orthorhombic ordered Hf0.5Zr0.5Zn2(1 0 0) slab (Immm), 6.4 Å film by HSE06 => density of states within about 0.2 eV of the Fermi level 0.737 states/eV per atom
hexagonal Sc6NiPt3Cu6 (P-6) by GGA-PBEsol => computed band gap 0.00 eV